ωB97M-V//ωB97X-D3(BJ) gives gaseous VI⁻ (quartet, anion of: vanadium monoiodide) (remark: a ground state's spin is unsure) a ΔE_elec(sextet − quartet) of 0.21 eV.
rev-vdW-DF2 predicts that substitutional I at a site 4.6 Å below the Nb(110) surface has an I height above the topmost atoms of the clean surface of -4.57 angstrom, an off-site displacement of I of 0.01 angstrom, a minimum I–Nb interatomic distance of 2.91 angstrom, a partial charge on I from Bader analysis of -0.81 e and a max. host atom displacement of 0.10 angstrom.
ωB97M-V//ωB97X-D3(BJ) gives the gas-phase dissociation SnF4(NCMe) → SnF4 + MeCN (NCMe: acetonitrile) (remark: not checked against measurements) a bond dissociation energy at 0 K of 0.77 eV.
r2SCAN+rVV10 gives the reaction MoCl5 → MoCl4* + Cl* at a full inhibitor layer of butyltrihydroxysilane (bound by Si(nBu)(OH)3 → SiC4H11O3* + ½ H2; 5.6 per nm²) on bare (100) face of TiN (supercell area of 1.78 nm²) (remark: not checked against measurements; a surface atom is drawn up, over an unknown barrier; from a constrained structure, not a true saddle) a transition-state energy relative to the separated reactants of 3.99 eV and a change in transition-state energy on inhibition, inhibited minus uninhibited, most favourable site on each surface of 9.62 eV.
HSE06-D3(BJ)//r2SCAN+rVV10 with a ωB97M-V cluster correction gives the reaction BCl3(g) + H* → BCl2* + HCl(g) (exchange with a surface group; the two bonds swap partners) at a surface Si atom on hydrogen-terminated Si(111) surface (simulation cell of area 1.15 nm²) (remark: not checked against measurements) an activation energy from the adsorbed state of 1.86 eV, a transition-state energy relative to the separated reactants of 1.55 eV, a reverse barrier from the adsorbed products of 1.16 eV and an overall ΔE‡ including the desorption step (greatest rise from any state to any that follows it) of 1.86 eV.
DFT-PBEsol gives the Ru(0001)/β-Si3N4(0001) CSL heterointerface containing Si (solute coverage 1 atom per 1.58 nm², 25:3 coincidence cell, 30° rotation, Si3N4 strained 2.6% and 2.6%) (remark: not checked against measurements; an idealized interface, with no sites tried inside the Si3N4) a ΔE_seg for the most stable segregation site, bulk Ru substitutional reference (negative = attractive) of -1.14 eV.
HSE06+rVV10 on r2SCAN+rVV10 geometries predicts that one Y atom on a free-standing h-BN monolayer with a four-atom vacancy (one B atom plus its three nearest neighbors removed) (adsorption minimum, periodically repeated 68-atom sheet) has a HOMO energy referenced to vacuum at the atom-bearing face of -3.48 eV and a LUMO level, with the atom-side vacuum level as zero of -2.27 eV.
r2SCAN with HSE06 band edges gives Re on Al's site in alpha-Al2O3 (R-3c) (remark: such peaks were too low in GaN) a PL band maximum ħω_max for radiative capture of a VBM hole in charge state 0 of 3.72 eV.
r2SCAN-D4//ωB97X-D3(BJ) gives the gas-phase ion-pair formation e⁻ + SiHBr2I → SiHBrI⁺ + Br⁻ + e⁻ (remark: not checked against measurements) a thermochemical threshold at 0 K of 8.00 eV.
optB88-vdW//rev-vdW-DF2 predicts that the reaction 31 Ni(CH2CHCH2)Cp(g) + 12 SiCl4(g) + 55 H2(g) → Ni31Si12(s) + 31 CpH(g) + 31 CH3CHCH2(g) + 48 HCl(g) (remark: this method missed its lab check, putting depositions too far uphill) has a reaction energy (electronic) of -13.05 eV, a Gibbs free energy of reaction at 200 °C and 1 bar partial pressure of each gas of -24.07 eV, a Gibbs free energy of reaction at 300 °C and 1 bar partial pressure of each gas of -27.42 eV and a Gibbs free energy of reaction at 400 °C and 1 bar partial pressure of each gas of -30.51 eV.
DFT-r2SCAN gives Cr on Ti's site in anatase TiO2 (I41/amd) (in its lowest form at each charge) (remark: not checked against measurements) a relaxation volume of the defect with charge 0 of -2.2 Å³.
PBE0-D3(BJ) predicts that the gas-phase reaction Si(OMe)3(OSiH3) → Si(OMe)2(OSiH3) + OMe has a d(Si-O) to the leaving ligand in the reactant of 1.626 angstrom, a total Wiberg-Mayer bond order to the dissociating ligand of 0.76, a relaxed force constant of the cleaved bond, before cleavage of 489 N/m, a net Bader charge on the leaving group in the reactant of -0.82 e and an electronic dissociation energy to unrelaxed fragments of 513 kJ mol⁻¹.
rev-vdW-DF2 with HSE06 band edges gives La on the Al site (La_Al) in ordered In0.75Al0.25As (P-43m) (ordered alloy, chemical potentials referenced to the elemental phases) (remark: not converged with the cell's size; not checked against measurements) an energy of defect formation with the Fermi level at the gap centre of 0.10 eV and a stable charge state q at midgap EF of 0.00 e.
DLPNO-CCSD(T)/CBS//B3LYP-D4 plus ωB97M-V/SMD solvation gives the nucleophilic cleavage by F⁻ of the Si–N bond in the SiF3-NHSiH3 cluster model of Si3N4 in aqueous media (no further explicit waters, etchant at 1 mol/L, associative path) (remark: this method missed its lab check; the change with temperature is unreliable; rough, as its top isn't a saddle; with so few waters the separated reactants lie too high, so the etchant seems too reactive; ωB97M-V's Si-N barriers are far below those from measured etch rates) a decadic logarithm of the Eyring–Polanyi rate per bond in s⁻¹ at 80 °C with etchant at 1 mol dm⁻³ of -18.2.
ωB97M-V//ωB97X-D3(BJ) predicts that gaseous PS2 (name: phosphorus disulfide) has a S 3p character of the excess-electron orbital in the relaxed anion of 69 %, a P 3p character of the excess-electron orbital in the relaxed anion of 16 %, a P 3s character of the excess-electron orbital in the relaxed anion of 10 %, a weight of the relaxed anion's excess-electron orbital outside the span of the occupied free-atom shells of 5 % and a root-mean-square (RMS) radius of the orbital occupied by the extra electron in the geometry-optimized anion of 2.0 angstrom.
r2SCAN + Boltzmann transport with a constant relaxation time gives SrAs3 (C2/m) (r2SCAN-relaxed structure, c < b < a) (remark: this method missed its lab check on Hall coefficients for a constant mean free path; without dispersion, so weakly bound layers or chains may lie too far apart; its Fermi surface is small, so slight doping could change this greatly; the mean Hall coefficient's sign depends on the scattering that is assumed; so anisotropic that a polycrystal's value can lie far from the mean) a 295 K ordinary Hall coeff. (low field, avg. over directions, − for electrons, + for holes) of 39.8 ×10⁻¹⁰ m³/C.
DFT-r2SCAN predicts that Ge on the N site (Ge_N) in beta-Si3N4 (P63/m) (charge +1, on the N site with 3 Si at 1.73 Å, atom: Si with 3 N at 1.70 to 1.72 Å and 1 Ge at 2.19 Å, 2.2 Å from the defect) has a ground-state Bader charge of Si of 2.89 e and a defect-induced change in the Bader charge on silicon of -0.22 e.
r2SCAN+rVV10 gives Pca21-phase Hf0.5Zr0.5O2 doped with 6.25% La and 3.12% Ti (cation-site basis) and containing 1.56% compensating O vacancies (O-site basis) (stress-free, one SQS (Zr15Hf14La2TiO63), homogeneous switching, polar layers become spacers and spacers become polar) (remark: this method missed its lab check; real films switch at far lower fields) an intrinsic coercive field from the maximum slope of the switching path, forward of 9.8 MV/cm and an ideal coercive field from the steepest point of the switching energy profile, backward of 9.3 MV/cm.
ωB97M-V//ωB97X-D3(BJ) predicts that gaseous IrH(PF3)⁺ (cation of: hydrido(trifluorophosphine)iridium) has a multiplicity of the most stable spin state of 2.
LAK on r2SCAN geometries gives an In atom (bonded to 6 O at 2.07 to 2.35 Å) in InGaZnO4 in the amorphous phase (defect-free quenched configuration #7) (remark: such values missed their lab check, which had only other elements; a learned potential made the glass) a ¹¹⁵In quadrupolar coupling constant C_Q of -270 MHz.
ωB97M-V//ωB97X-D3(BJ) gives the gas-phase dissociation TaCl4(OiPr)⁺ → TaCl4⁺ + OiPr (remark: not checked against measurements) a dissociation energy D_0 of 1.74 eV.
DFT-r2SCAN gives a vacancy on O's site in MgO (Fm-3m) (charge +2) (remark: a lower structure may have been missed; this charge state may not be the stable one) a vacancy–Mg distance (6 nearest Mg atoms) of 2.29 angstrom.
HSE06 on r2SCAN geometries gives an O atom (bonded to 2 In, 1 Ga and 1 Zn; to 1 In, 1 Ga and 1 Zn without the defect; 2.55 Å from the defect) at interstitial H (charge -1; as H on metal; nearest metals In at 1.9 Å, In at 2.0 Å, Zn at 2.5 Å, Ga at 2.7 Å and Zn at 3.1 Å) in a-InGaZnO (In:Ga:Zn = 2:2:1) (remark: such values missed their lab check; a learned potential made the glass; usually not the lowest form at this charge; includes a lasting rearrangement of the glass) a C_Q(¹⁷O) of -2.38 MHz.
r2SCAN+rVV10//rev-vdW-DF2 gives CH3CC adsorbed on Al-terminated Al3Ti(110) (remark: the same calculation in rev-vdW-DF2 missed its lab check) a formation energy w.r.t. CH4(g) + H2(g) of 3.92 eV.